Within AM05, rhombohedral Ni3N2 (R-3c) (constrained to the Cr3N2 lattice) is found to have a DOS within ~0.2 eV of E_F of 1.135 states/eV per atom. HfMnCoPt (Pmmm) (+1% biaxial strain in the (001) plane) was studied in r2SCAN, where its DOS within ~0.2 eV of E_F equals 0.428 states/eV per atom, its average Fermi velocity equals 4.223 10⁵ m/s, its spin polarization near the Fermi level equals -68.55 % and its largest atomic spin magnetic moment equals 3.602 Bohr magnetons. tetragonal Ir4Ni3Ag (P-4m2) (constrained to the Co4Ni3Ag lattice) was studied in PBEsol, where its DOS within ~0.2 eV of E_F equals 0.909 states/eV per atom. Within r2SCAN+rVV10, Ni2AuAgPb4 (P2/m) (remark: doubtful) is found to have a DOS within ~0.2 eV of E_F of 0.554 states/eV per atom. tetragonal In2Au2Sn3 (I4/mmm) (uniaxial strain ∥ [010]: +1%) was studied in PBEsol, where its DOS within ~0.2 eV of E_F equals 0.416 states/eV per atom. orthorhombic YCo2B2 (Fddd) was studied in HSE06, where its DOS within ~0.2 eV of E_F equals 0.298 states/eV per atom. Within PBEsol, Mg4IrPtAl2 (P-6m2) is found to have a DOS within ~0.2 eV of E_F of 0.441 states/eV per atom, a Hill shear modulus of 49.41 GPa, a Young's modulus E in the Hill approximation of 127.1 GPa, a C11 of 187.4 GPa, a C12 of 94.27 GPa and a C13 of 56.39 GPa. Rh3ReAs4 (Pm) (+2% biaxial strain in the (001) plane) was studied in vdW-DF-C09, where its DOS within ~0.2 eV of E_F equals 0.574 states/eV per atom. monoclinic Ni3In2Te2 (C2/m) was studied in WC, where its DOS within ~0.2 eV of E_F equals 0.488 states/eV per atom. Co3Ni4 (I4/mmm) (+1.6% uniaxial strain along [001]) was studied in r2SCAN, where its DOS within ~0.2 eV of E_F equals 0.915 states/eV per atom, its spin polarization near the Fermi level equals -72.33 % and its largest atomic spin magnetic moment equals 1.922 Bohr magnetons. rhombohedral Fe3Ni (R-3m) was studied in MS0, where its DOS within ~0.2 eV of E_F equals 0.606 states/eV per atom, its average Fermi velocity equals 4.593 10⁵ m/s, its spin polarization near the Fermi level equals -48.24 % and its largest atomic spin magnetic moment equals 2.668 Bohr magnetons. Within r2SCAN, tetragonal Sc5RhNi4 (P4/mmm) is found to have a DOS within ~0.2 eV of E_F of 0.571 states/eV per atom. Within WC, AgPtCuAl5 (P4mm) (-0.75% uniaxial strain along [001]) is found to have a DOS within ~0.2 eV of E_F of 0.296 states/eV per atom. tetragonal Ta5Cr4 (I4/mmm) was studied in r2SCAN, where its DOS within ~0.2 eV of E_F equals 0.851 states/eV per atom. hexagonal DySH (P-6m2) was studied in LDA (VWN), where its DOS within ~0.2 eV of E_F equals 4.359 states/eV per atom, its average Fermi velocity equals 0.225 10⁵ m/s, its spin polarization near the Fermi level equals -99.64 % and its largest atomic spin magnetic moment equals 4.901 Bohr magnetons. Within PBEsol, monoclinic ZrW2NbC4 (C2/m) (+2.4% isotropic strain within the (001) plane) is found to have a DOS within ~0.2 eV of E_F of 0.315 states/eV per atom, a total energy per atom referenced to zero strain of 26.23 meV atom⁻¹ and a direction-averaged in-plane stress σ_ip (positive for tension) of 15.41 GPa. tetragonal Ir3Pt2Al5 (P4/mmm) (-1% isotropic strain within the (001) plane) was studied in vdW-DF-C09, where its DOS within ~0.2 eV of E_F equals 0.240 states/eV per atom. Within LDA, hexagonal LaCu (P6_3/mmc) is found to have a DOS within ~0.2 eV of E_F of 0.844 states/eV per atom. Within LDA, AuCu2GeTe4 (I-42m) is found to have a DOS within ~0.2 eV of E_F of 0.469 states/eV per atom. Within HSE06, tetragonal SrLaRu2Pb2 (P4mm) (remark: doubtful: the average over energy may be far from the value at the Fermi level itself, and can even change the other way) is found to have a DOS within ~0.2 eV of E_F of 0.601 states/eV per atom. cubic Cs2NaZnF6 (Fm-3m) (-0.5% isotropic strain within the (111) plane) was studied in HSE06 (remark: doubtful: the average over energy may be far from the value at the Fermi level itself, and can even change the other way), where its DOS within ~0.2 eV of E_F equals 0.847 states/eV per atom. Within LDA, tetragonal Ru4Pd4Ni (I4/mmm) (uniaxial strain ∥ [001]: +1%) is found to have a DOS within ~0.2 eV of E_F of 1.480 states/eV per atom. Within optB88-vdW, CuCo5 (Cmmm) is found to have a DOS within ~0.2 eV of E_F of 1.040 states/eV per atom, a spin polarization near the Fermi level of -69.67 % and a largest atomic spin magnetic moment of 1.664 Bohr magnetons. rhombohedral Sc2InO (R-3m) was studied in r2SCAN, where its DOS within ~0.2 eV of E_F equals 0.294 states/eV per atom, its average Fermi velocity equals 5.109 10⁵ m/s, its Hill shear modulus equals 71.74 GPa, its Young's modulus E in the Hill approximation equals 176.1 GPa, its C11 equals 206.8 GPa and its C12 equals 52.34 GPa. Within WC, tetragonal ZrFeSi (P4/nmm) is found to have a DOS within ~0.2 eV of E_F of 0.514 states/eV per atom. Within AM05, ScP (P-6m2) is found to have a DOS within ~0.2 eV of E_F of 0.166 states/eV per atom, an average Fermi velocity of 4.209 10⁵ m/s and an energy relative to the NiAs-type phase of 198.6 meV atom⁻¹. Within r2SCAN+rVV10, tetragonal Au2CuSn (P4/mmm) is found to have a DOS within ~0.2 eV of E_F of 0.290 states/eV per atom and an average Fermi velocity of 11.01 10⁵ m/s. orthorhombic Ti2PtAl3 (Cmmm) was studied in PBEsol, where its DOS within ~0.2 eV of E_F equals 0.684 states/eV per atom. Within MGGAC, monoclinic TlKIn2O2 (Cm) is found to have a DOS within ~0.2 eV of E_F of 0.089 states/eV per atom. Within LDA (VWN), Mn3FeHg2Al2 (Fmmm) is found to have a DOS within ~0.2 eV of E_F of 0.671 states/eV per atom, a spin polarization near the Fermi level of -33.46 % and a largest atomic spin magnetic moment of 2.729 Bohr magnetons. Within SCAN, cubic TaCuAgAl (F-43m) (remark: doubtful) is found to have a DOS within ~0.2 eV of E_F of 0.568 states/eV per atom and an average Fermi velocity of 3.808 10⁵ m/s. simple cubic Bi (Pm-3m) was studied in LDA, where its DOS within ~0.2 eV of E_F equals 0.516 states/eV per atom and its average Fermi velocity equals 17.85 10⁵ m/s.